Simulation summary

Within r2SCAN molecular dynamics, the recoil ejection of Mo from the surface of Mo(110), with half a layer of O in threefold hollows (2×1) (kick along the outward normal to the Mo atom, which has 10 Mo-Mo and 1 Mo-O bonds to the surface and lies 1.20 Å below the highest atom, 1.12 nm² cell at 0 K, one trajectory after a recoil of 9.246 eV) is found to have a sphere-integrated magnetic moment on the Mo after 13.78 fs of 0.00 μB, a sphere-integrated magnetic moment on the Mo after 25.75 fs of 1.85 μB, a sphere-integrated magnetic moment on the Mo after 41.68 fs of 3.19 μB, a sphere-integrated magnetic moment on the Mo after 59.28 fs of 3.92 μB, a sphere-integrated magnetic moment on the Mo after 77.28 fs of 4.13 μB and a sphere-integrated magnetic moment on the Mo after 98.28 fs of 4.08 μB.